Task: estimate the PBEsol on HSE06 geometries result for an O vacancy with added H (charge +3; 2.1 Å into the amorphous InGaZnO4 from the interface; nearest its centre are H at 0.0 Å, O at 1.0 Å and O at 2.2 Å) in a stack of a-Al2O3/a-InGaZnO4 stack (remark: atoms' shifts narrowly missed their lab check; one small model of the interface; includes a wider rearrangement of the stack; an unsure alignment; atoms move off their sites; the passivant doesn't stay bonded at the defect).
Answer: initial-state O 1s binding-energy shift caused by the defect (one atom 1.0 Å from the defect's centre) 1.41 eV, initial-state O 1s binding-energy shift caused by the defect (one atom 2.2 Å from the defect's centre) 0.85 eV, initial-state O 1s binding-energy shift caused by the defect (one atom 2.4 Å from the defect's centre) 0.88 eV, initial-state Zn 2p binding-energy shift caused by the defect (one atom 2.5 Å from the defect's centre) 0.37 eV, initial-state In 3d binding-energy shift caused by the defect (one atom 2.6 Å from the defect's centre) 0.88 eV and initial-state In 3d binding-energy shift caused by the defect (one atom 2.7 Å from the defect's centre) 0.34 eV

Task: estimate the B3LYP-D4/C-PCM result for the second intermediate of aqueous Ga-P bond oxidation by H2O2 in the GaP cluster model Ga(OH)2(H2O)-PH2 (2 further explicit waters, etchant at 1 mol/L, multistep oxidation; at this point: with the bond whole and a new group other than water on the metal).
Answer: Ga-P distance (bond to the leaving group) 2.609 Å

Q: What does rev-vdW-DF2 give for Ni(CH2CHCH)* → Ni* + CH2CHCH* on the Al/Ni-terminated NiAl(110) surface with 6.4 Al(CH3) nm⁻² preadsorbed (in-plane cell area 0.94 nm²) (remark: this method puts whole depositions too far uphill; the layer rearranges into a higher form than its reference, and a lower one may exist; an adsorbed state may be short-lived)?
A: The reaction energy (each species adsorbed separately) is -0.08 eV.

Task: estimate the HSE06-D3(BJ)//r²SCAN+rVV10 with a CCSD(T) cluster correction result for the reaction CH3* + H* → CH4(g) (recombinative desorption) at two neighbouring rebonded atoms at a step's foot (Si-CH3 and Ge-H) on stepped Si(001)-(2×1) with rebonded SB steps, H-terminated except at the reaction site (A = 4.73 nm² per surface cell) (remark: r2SCAN+rVV10 missed its lab check on barriers; a state with two lone dangling bonds may have a lower, spin-polarized form).
Answer: activation barrier 3.03 eV

Q: What does rev-vdW-DF2 give for the reaction 5 Mo((CH3)3CN)2(N(CH3)2)2(g) + Si3H8(g) → Mo5Si3(s) + 10 CH3C(CH2)CH3(g) + 20 HCN(g) + 29 H2(g) (remark: this method missed its lab check, putting depositions too far uphill)?
A: The electronic reaction energy is 40.74 eV, the reaction free energy with each gas at 1 bar (200 °C) is -2.31 eV, the reaction free energy with each gas at 1 bar (300 °C) is -9.71 eV and the reaction free energy with each gas at 1 bar (400 °C) is -17.17 eV.

Task: estimate the result of a mean-field microkinetic model on rev-vdW-DF2 (worse than guessing on published processes) for thermal ALD of MoSi2 on Mo/Si-terminated tetragonal MoSi2(110) from Mo((CH3)3CN)2(N(CH3)2)2, then Si2Cl6, then H2 (doses: 10 Pa for 2 s then 100 Pa for 10 s then 100 Pa for 10 s, with 5 s purges) (remark: this model missed its lab check; growth from the precursor alone may be false; the model has no sink for the precursor's carbon, so any that stays limits growth; some by-products' volatility is assumed; saturation is unsure, as dense layers rebuild the surface; self-limited growth, with solid Si3N4 favoured).
Answer: net Mo growth per cycle (400 °C) 0.36 atoms/nm² and net Si growth per cycle (400 °C) 0.72 atoms/nm²

Q: What does rev-vdW-DF2 give for the reaction tmm* → CH2C(CH)CH2* + H* on Al-terminated Ni2Al3(10-11) (tmm: trimethylenemethane) (remark: this method missed its lab check)?
A: The activation barrier from the adsorbed reactant is 1.90 eV.

Task: estimate the HSE06 on r²SCAN geometries result for an O atom (bonded to 2 In and 1 Ga; to 3 In and 1 Ga without the defect; 2.82 Å from the defect) at interstitial H (charge -1; as a hydroxyl; nearest metals Ga at 2.4 Å, In at 2.5 Å, In at 2.8 Å, In at 3.0 Å and In at 3.6 Å) in a-InGaZnO (In:Ga:Zn = 3:2:1) (remark: such values missed their lab check; a learned potential made the glass; it may ionize in a larger cell; metals trap two of the electrons, and in HSE06 such forms are almost never as stable as charge +1; the sign means little, as η is near 1).
Answer: quadrupole coupling C_Q of ¹⁷O 3.07 MHz

Q: What does HSE06-D3//r²SCAN+rVV10 give for H-capped diamond(111) (one H on every first-layer C) with adsorbed MoO2Cl2 (molecular adsorbate, areal density 1.14 nm⁻²) (remark: not checked against measurements; the gap nearly closes, so it's sensitive to the cell and method)?
A: The adsorption energy (negative if bound) is -0.46 eV.

Task: estimate the LAK on r²SCAN geometries result for an O atom (bonded to 2 In and 1 Zn at 2.07 to 2.15 Å) in a-InGaZnO (In:Ga:Zn = 5:1:3) (defect-free, melt-quenched sample 5) (remark: such values missed their lab check; a learned potential made the glass).
Answer: quadrupole coupling C_Q of ¹⁷O 3.11 MHz

Q: What does DFT-HSE06 give for K on Al's site in InAl7N8 (Cm) (an ordered alloy, on the 2a site with 4 N neighbours at a mean 1.91 Å, with the pure elements as reservoirs) (remark: a lower state may be missing; not checked against measurements)?
A: The formation energy with Fermi level in mid gap is 7.78 eV, the most stable charge with Fermi level in mid gap is -2 e, the formation energy with Fermi level at valence band top (charge +1) is 8.15 eV, the formation energy with Fermi level at valence band top (charge 0) is 9.02 eV, the formation energy with Fermi level at valence band top (charge -1) is 10.38 eV and the formation energy with Fermi level at valence band top (charge -2) is 12.32 eV.

Task: estimate the r²SCAN + T-matrix result for a Te(C) center in beta-CSi (+1 charge state with 1 unpaired e⁻) (remark: not checked against measurements; the defect's scattering is probably a little low; a charged defect's resonance can depend on the cell's size; leaves out scattering by the defect's spin or reorientation).
Answer: lowest resonant phonon-scattering frequency (sharp or broad, from the scattering phase shifts) 3.9 THz

Q: What does r²SCAN+rVV10//rev-vdW-DF2 give for the bond scission of adsorbed CH3CH2CH2CH2 that gives CH3CH2CHCH2* and H* on rhodium (100) (remark: not checked against measurements)?
A: The reaction energy (each species adsorbed separately) is -0.55 eV.

Task: estimate the PBEsol on r²SCAN geometries result for Sb diffusion via vacancies in hexagonal Si3Ti5 (P63/mcm, hexagonal) (from Sb_Ti plus V_Ti, ground-state pair has Sb moved to the Si sublattice, rich-limit chemical potentials from the elements or vanishing vacancy formation energy, competing compounds neglected) (remark: the same calculation in r2SCAN missed its lab check; an upper bound; diffusion in real samples may be far faster).
Answer: activation energy of diffusion with equilibrium vacancies (Ti-rich) 4.99 eV and activation energy of diffusion with equilibrium vacancies (Si-rich) 3.65 eV

Task: estimate the PBEsol on r²SCAN+rVV10 geometries result for the short-circuited TaC(111)/Pca2_1-HfO2(001)/TaC(111) heterostructure with each electrode terminated by its Ta plane (8 cation layers thick, TaC (NaCl structure) strained to the film's in-plane lattice, single-domain state, abrupt interfaces, polarization zero at cubic fluorite) (remark: not checked against measurements).
Answer: out-of-plane electric field in the film (negative if it opposes the polarization) 4.4 MV/cm

Q: What does r²SCAN+rVV10 give for free-standing defect-free H-phase MoS2 monolayer with one Cr adatom, at 6% biaxial tensile strain (transition state for permeation through the layer)?
A: The deformation energy of the sheet is 3.25 eV.

Task: estimate the PBEsol at r²SCAN's lattice result for the (N(As)–V(As)) defect complex in AsGa (Cs geometry, charge q = +3).
Answer: bond length N-Ga (the shortest at the defect, 64-site cell, one k-point) 1.965 Å

Task: estimate the transition-state theory on rev-vdW-DF2//r²SCAN+rVV10 result for the etch step CHF3(g) → CHF2 (on 1 P) + F (on 1 Ga) (CHF3 breaking its C-F bond) on GaP(110) at zero adsorbate coverage (surface area of 1.25 nm² per cell) (remark: not checked against measurements).
Answer: log10 of the rate of crossing the barrier in s⁻¹ (from the gas at 1 Torr, per free site, 25 °C) -15.5, log10 of the rate of crossing the barrier in s⁻¹ (from the gas at 1 Torr, per free site, 250 °C) -8.2, log10 of the rate of crossing the barrier in s⁻¹ (from the gas at 1 Torr, per free site, 600 °C) -4.0, log10 of the rate constant of crossing the barrier in s⁻¹ (from the adsorbed state, 25 °C) -8.5 and log10 of the rate constant of crossing the barrier in s⁻¹ (from the adsorbed state, 250 °C) 0.0

Q: What does r²SCAN molecular dynamics give for the recoil ejection of AlF from the surface of clean Al(110) surface after addition of 13.3 F/nm² (kick along the outward normal to the entire AlF group with the ligands it shares with neighbours, 1 Al–Al, 5 Al–F and 1 F–Al surface bonds, Al 2.37 Å beneath the top atom, cell area 0.90 nm², 0 K) (remark: not checked against measurements)?
A: The outward kinetic energy left to the AlF once it has escaped (estimated after a recoil of 12.36 eV) is 0.52 eV, the outward kinetic energy left to the AlF once it has escaped (estimated after a recoil of 13.07 eV) is 2.08 eV and the outward kinetic energy left to the AlF once it has escaped (estimated after a recoil of 14.61 eV) is 4.21 eV.

Task: estimate the PBE0-D3(BJ)/SMD//B3LYP-D4 result for the aqueous cleavage of the Si-O bond of Si(CH3)2-O in the ring Si(CH3)2O(SiH2O) (a cluster model of a low-k organosilicate) by acid hydrolysis with H3O⁺ (3 further explicit waters, etchant at 1 mol/L, associative path) (remark: this method missed its lab check; the change with temperature is unreliable; probably too high, as the hydronium must stay beside the bond).
Answer: log10 of the Eyring rate per bond in s⁻¹ (80 °C, 1 mol/L of etchant) 4.1 and log10 of the Eyring rate per bond in s⁻¹ (160 °C, 1 mol/L of etchant) 4.1

Q: What does DFT-HSE06 give for interstitial O atom in the vicinity of the a-Al2O3/a-InGa3Zn2O8 interface (0.2 Å into the amorphous Al2O3 from interface 1, bonded to 1 Ga + 1 O at charge +1, bonded to 2 Ga + 1 Zn at charge -2, Fermi level at the VBM of amorphous InGa3Zn2O8, against O2 molecules) (remark: one site in one model; not checked against measurements)?
A: The formation energy (charge +1) is -1.07 eV and the formation energy (charge 0) is 0.68 eV.

Task: estimate the HSE06 on r²SCAN geometries result for the F-43m AlP host with zinc incorporated at 3.12% of the aluminum lattice positions (7.6×10²⁰ cm⁻³) (neutral dopants on a regular lattice, r2SCAN cell of the dopant-free crystal, SOC off) (remark: this method missed its lab check).
Answer: theoretical change in the band gap (undoped host with as many holes in jellium) 0.005 eV, optical effective mass (undoped host with as many holes in jellium) 0.613 m_e and unscreened plasma energy (undoped host with as many holes in jellium) 1.31 eV

Task: estimate the rev-vdW-DF2 result for subsurface interstitial N under the Sc-terminated ScSi(010) surface (axes c < a < b, the most weakly bound atom of an adsorbed layer of 5.2 N atoms/nm² (3 per cell), with the others left on the surface, most stable site 2.15 to 4.3 Å deep).
Answer: largest displacement of a host atom (in the cell, from all its N atoms together) 0.35 Å and strain energy of the host lattice (in the cell, from all its N atoms together) 1.05 eV

Task: estimate the DFT-r2SCAN result for the (B(Si)–Cu(i)) defect complex in α-quartz O2Si (P3221, trigonal) (spin-polarized, total moment 1 μB at charge state +1 and 0 μB at charge state 0) (remark: such values missed their lab check).
Answer: emission width at 0 K (electron capture at charge +1) 0.57 eV and emission width at 0 K (hole capture at charge 0) 0.53 eV